DFT results

PBEsol predicts that Ag3AuCd2O8 (P-1) (-3.6% biaxial strain in the (010) plane) has a volume of 12 Å³/atom.
LDA predicts that Ca2O6SbTa (R-3) (at 6 GPa) has a calculated smallest direct gap of 1.289 eV.
LDA+SOC gives CrMoN2 (P4/mmm) a magnetic moment of 0.4 μB/atom.
r²SCAN predicts that Co6NiTa2V2 (P3m1) (-4.5% biaxial strain in the (0001) plane, other dimensions held) has a mean distance to the nearest neighbour of 2.306 Å, a shortest distance from Co to its first shell of neighbours of 2.193 Å and a longest distance from Co to its first shell of neighbours of 2.823 Å.